First-principles data

Compound	Case	Theory	Remark	Energy of the relaxed post-impact slab and all outgoing species at rest, relative to the initial slab plus the isolated projectile [eV]
clean Si(100)-p(2×2) with buckled dimers	one impact of a neutral 50 eV Ar atom, incidence along the surface normal, lateral distance 1.79 Å to an Si atom at the top and 0.84 Å to an Si atom 1.4 Å below the top, slab temperature 0 K	RPBE on r²SCAN geometries	not checked against measurements; not converged with the k-mesh; one trajectory, not a mean	10.31